DFT results

- monoclinic ordered In0.5Ga0.5P0.75As0.25 (Cm), In-site Al (Al_In) (next to 4 P), 1 in every 8 substituted: DFT (PBEsol) theoretical widest gap near the Fermi level 0.547 eV, theoretical gap between filled and empty levels 0.547 eV
- monoclinic Cd2As3I (C2/c), I-site Se (Se_I), Se doping level: 16.7%: r2SCAN meta-GGA lattice constant a 8.487 Å, lattice constant b 9.680 Å, lattice constant c 7.995 Å, change in volume per atom -1.626 %
- monoclinic W2N3 (ditungsten trinitride) (Cm), neutral vacancy on the N sublattice (V_N) (site 2 of 4), supercell of 30 atoms: DFT (PBEsol) density of states within about 0.4 eV of the Fermi level 0.197 states/eV per atom
- thortveitite (scandium pyrosilicate), Sc-site Pd (Pd_Sc), Pd doping level: 10%: optB88-vdW net spin moment of the cell 1 μB, largest spin moment on one atom 0.588 μB
- orthorhombic NbTi3 (Amm2), (0 1 0) face, film 9.5 angstroms in thickness: MS-PBEl density of states within about 0.2 eV of the Fermi level 1.332 states/eV per atom
- rutile magnesium difluoride (P4_2/mnm), (1 1 0) face, film 13.1 angstroms in thickness: HSE12 theoretical smallest direct gap 8.854 eV [expt.: bulk MgF2 (P42/mnm): band gap 12.0 eV]
- orthorhombic In3Rh2Ir (Cmmm), (0 1 0) face, film 6.6 angstroms in thickness: DFT (PBEsol) work function 4.69 eV
- rhombohedral GaTe (gallium monotelluride) (R-3m), nanosheet, 1 layer thick: DFT-LDA electron affinity 4.11 eV